Computed values

We ran r2SCAN meta-GGA on Bi14MoO24 in P1 and found that its hole–LO-phonon Fröhlich coupling α_h is 6.02.
We ran r²SCAN+U on CaO10V4 in Pmm2 and found that its O a-axis RMS displacement at 298 K is 0.099 Å, its rms displacement of O along the b axis at 298 K is 0.097 Å and its rms thermal displacement of O atoms parallel to c at 298 K is 0.123 Å.
We ran r²SCAN+rVV10 on Bi(0001) on a CaF2(110) substrate and found that its interface spacing is 3.01 Å.
When monoclinic fergusonite-type holmium niobate is calculated with r2SCAN meta-GGA, the polaron-renormalized hole effective mass is 6.7 m_e.
When N3WY in Ama2 is calculated with r2SCAN meta-GGA, the polaron-renormalized hole effective mass is 1.8 m_e.
When AgPdIrO6 in P-31c is calculated with r2SCAN meta-GGA, the T_Curie is 38 K, the magnetic transition temperature from mean-field theory (MFT) is 59 K and the Curie-Weiss temperature θ_CW is 59 K.
We ran r²SCAN+rVV10 on MnRuSe2 in P-4m2 and found that its F_vib including zero-point energy at 200 K is 8 meV per atom.
We ran r2SCAN meta-GGA on W6Fe6C in Fd-3m and found that its spin wave stiffness D is 380 meV Å² and its micromagnetic exchange stiffness is 13 pJ/m.
We ran HSE06 hybrid DFT on a Se interstitial (Se_{i}) in SSe2Zn3 in Cc and found that its (2+/+) charge transition level above the VBM is 0.27 eV.
We ran r²SCAN+rVV10 on In2S2Te2Zn in P1 and found that its Te a-axis RMS displacement at 298 K is 0.121 Å, its rms displacement of Te along the b axis at 298 K is 0.110 Å, its rms thermal displacement of Te atoms parallel to c at 298 K is 0.112 Å, its S a-axis RMS displacement at 298 K is 0.115 Å, its rms displacement of S along the b axis at 298 K is 0.118 Å and its rms thermal displacement of S atoms parallel to c at 298 K is 0.111 Å.
We ran r2SCAN meta-GGA on the 193Ir nuclear gamma resonance (NGR) spectrum of GaIrZr4 in I422 and found that its quadrupole splitting ΔE_Q of Ir is -0.64 mm/s, its Ir-site V_zz is -4.12 ×10²¹ V/m² and its EFG asymmetry parameter η at the Ir site is 0.00.
When Pt3Au2 in R-3m is calculated with r2SCAN meta-GGA, the Au-site V_zz is -2.49 ×10²¹ V/m², the EFG asymmetry parameter η at the Au site is 0.00, the abs(C_Q) for Au is 32.9 MHz and the highest Au NQR frequency is 16.4 MHz.
We ran r²SCAN with HSE06 band edges on Mo on V's site in SrV2O6 in C2/m (in the growth that favours it most) (remark: The perfect crystal gains by a distortion that a defect or a carrier set off in another calculation, so it is probably unstable at 0 K, and these numbers are for the undistorted form) and found that its formation energy at the VBM for charge state +1 is -2.54 eV and its formation energy at the VBM for charge state 0 is 0.69 eV.
When AuCeSe3Tl in Cmcm is calculated with r²SCAN+rVV10, the Au-site V_zz is -11.4 ×10²¹ V/m², the EFG asymmetry parameter η at the Au site is 0.16, the abs(C_Q) for Au is 151 MHz and the highest Au NQR frequency is 75.8 MHz.
When Br6Cs2Cu2Pd in C2/m is calculated with r²SCAN+rVV10 shifted to the HSE06 gap, the direct-transition absorption coefficient α(589 nm) is 27 per μm.
When the 193Ir nuclear gamma resonance (NGR) spectrum of BaIr2Si2 in Fddd is calculated with r2SCAN meta-GGA, the quadrupole splitting ΔE_Q of Ir is -2.29 mm/s, the Ir-site V_zz is -13.5 ×10²¹ V/m² and the EFG asymmetry parameter η at the Ir site is 0.80.
We ran r²SCAN+rVV10 and r²SCAN on In2P4Sr3 in Pnnm and found that its polaron-renormalized hole effective mass is 0.50 m_e.
When CoRhIr6 in P4/mmm is calculated with r²SCAN + SOC, the magnetic anisotropy energy density is 0.21 MJ/m³ and the MAE is 0.15 meV per magnetic atom.
We ran r2SCAN meta-GGA on GeIrLu in Pnma and found that its Ir-site V_zz is -14.2 ×10²¹ V/m² and its EFG asymmetry parameter η at the Ir site is 0.91.
We ran r²SCAN + SOC on holes in BaCu4As2 in R-3m (remark: The undoped crystal's own electrons and holes change the coefficient by 10 μV/K or more up to 10²¹ per cm³ at 300 K, up to 10²¹ at 600 K and up to 10²¹ at 900 K, and the second set's often at heavier doping and lower temperature too. Those values, of which some even have their sign reversed, hang on the overlap, and on giving electrons and holes the same relaxation time. r2SCAN can close a real gap) and found that its thermopower S with 1e+21 carriers/cm³ at 300 K is 4 uV/K.
When the 197Au Mössbauer spectrum of La3Au2Ga4 in C2/m is calculated with r2SCAN meta-GGA, the quadrupole splitting ΔE_Q of Au is 4.89 mm/s, the Au-site V_zz is 46.0 ×10²¹ V/m² and the EFG asymmetry parameter η at the Au site is 0.11.
When SrIr2Sb2 in C2/m is calculated with r2SCAN meta-GGA, the Ir-site V_zz is 12.6 ×10²¹ V/m² and the EFG asymmetry parameter η at the Ir site is 0.26.
We ran r2SCAN meta-GGA on Ca2InIrO6 in P21/c and found that its Ir-site V_zz is 25.1 ×10²¹ V/m², its EFG asymmetry parameter η at the Ir site is 0.33, its abs(C_Q) for Ir is 496 MHz and its highest Ir NQR frequency is 252 MHz.
When Se on the N site (Se_{N}) in La4N2Se3 in C2/c (in the growth regime where the defect forms most readily) is calculated with r²SCAN+rVV10 with HSE06 band edges (remark: further charges may be stable), the formation energy ΔE_f with the Fermi level at the center of the bandgap is 0.85 eV.
When TaN(10-10) [P-62m] on orthorhombic Ba3P4(010) is calculated with r²SCAN+rVV10 (remark: this method failed a lab check: work of separation), the W_sep is 1.92 J/m2.
When Y2Ti2GeSi in P4mm is calculated with r2SCAN meta-GGA, the Ti-site V_zz is -0.65 ×10²¹ V/m², the EFG asymmetry parameter η at the Ti site is 0.84, the abs(C_Q) for Ti is 3.89 MHz, the highest Ti NQR frequency is 0.770 MHz, the Ge-site V_zz is 1.96 ×10²¹ V/m² and the EFG asymmetry parameter η at the Ge site is 0.00.
When electron carriers in La2O5Se2Ti2 in C2/m is calculated with r²SCAN + SOC (remark: The undoped crystal's own electrons and holes change the coefficient by 10 μV/K or more up to 10¹⁹ per cm³ at 900 K, and the second set's often at heavier doping and lower temperature too. Those values hang on the gap, and on giving electrons and holes the same relaxation time. r2SCAN usually makes a gap too narrow. HSE06 gives these bands a gap of 1.50 eV), the thermopower S with 1e+21 carriers/cm³ at 300 K is -52 uV/K.
We ran r²SCAN with HSE06 band edges on an Al substitutional on Ge (Al_{Ge}) in GeHf3O8 in P-43m (in the growth regime where the defect forms most readily) and found that its formation energy at the VBM for charge state 0 is 1.95 eV and its formation energy at the VBM for charge state -1 is 2.93 eV.
When P on N's site in γ-Si3N4 in Fd-3m (in the growth that favours it most) is calculated with r²SCAN with HSE06 band edges (remark: further charges may be stable), the formation energy at the VBM for charge state +4 is -0.42 eV.
When Sr2Rh3Pt in R-3m is calculated with r2SCAN meta-GGA, the Rh-site V_zz is -3.78 ×10²¹ V/m² and the EFG asymmetry parameter η at the Rh site is 0.22.
When As4CdGe2Mg in I-4 is calculated with r²SCAN+rVV10 and r²SCAN, the polaron-renormalized hole effective mass is 0.25 m_e.
We ran r²SCAN+rVV10 on K2IrBr6 in Fm-3m and found that its magnitude of the spin contribution to the iridium magnetic moment in the presence of SOC is 0.13 Bohr magnetons and its spin contribution to the total magnetic moment with SOC is 0.25 μB per formula unit.